| compound | system | functional | quadrupole coupling eQVzz/h of ²⁷Al [MHz] | net spin on the atom (in its Voronoi cell) [electrons] |
|---|---|---|---|---|
| wurtzite AlN | boron-magnesium pair (B_Al–Mg_Al), charge 0, spin 1/2, about Cs symmetry, nucleus: Al with 4 N at 1.87 to 1.90 Å, 1.9 Å from the atom with the most spin | DD-PBE0 on HSE06 geometries | 4.78 | 0.003 |
| α-Al₂O₃ | carbon-calcium pair (C_O–Ca_Al), charge -1, spin 1, about C1 symmetry, nucleus: Al with 5 O at 1.85 to 1.98 Å and 1 C at 2.08 Å, 2.08 Å from the atom with the most spin | r2SCAN on HSE06 geometries | -3.51 | 0.058 |